| formula | space group | method | result |
|---|---|---|---|
| Co-åkermanite (CoCa2Si2O7) | - | r2SCAN+U | valence-band separation E_v1 − E_v2 within the VBM spin channel 0.18 eV |
| Ba2V3F10 | C2/m | r2SCAN+U | net magnetic moment μ 0.00 μ_B/atom |
| C16H8Cl2CuN2O4 | P2_1 | r2SCAN+rVV10 | VBM offset between the two spin channels 0.03 eV; opposite-spin CBM relative to the overall CBM 0.06 eV |
| Er2CoS2O14Te2 | P-1 | r2SCAN+U | Weiss constant θ without 4f-electron moments -1.8 K |